ZnCl2 (zinc chloride) (R-3m)
functional: G₀W₀@r2SCAN
calculated electronic energy gap Eg in the G0W0 approximation: 6.74 eV

InAlSb2O8 (C2/c)
functional: PBE0
calculated bandgap energy: 4.34 eV